Simulation summary

Compound, Space group, Theory, Remark, Mixing enthalpy with respect to P4/nmm BaFI and P4/nmm BaFCl [meV atom⁻¹]
Ba2F2ICl, P4mm, DFT-PBE, doubtful: it includes the strain energy of another functional's geometry, 14.00